Computed values

r²SCAN predicts that Ru-for-Al substitution at the Σ5 (210)[001] symmetric tilt grain boundary in NiAl of CsCl type (Γ = 1/0.73 atoms/nm²) (remark: not checked against measurements) has an energy change on moving the solute from a substitutional site in bulk NiAl to the most stable segregation site of -1.26 eV.

r²SCAN+rVV10 gives substitutional Ru_Al at the coincidence boundary between NiAl (110) and two graphene sheets (one solute in every 1.04 nm², 9:20 surface cells coincident, 30° twist, graphene lattice strained by 0.8% and -1.2%) (remark: not checked against measurements; an idealized interface, with no sites tried inside the graphene) an energy change on moving the solute from a substitutional site in bulk NiAl to the most stable segregation site of -0.04 eV.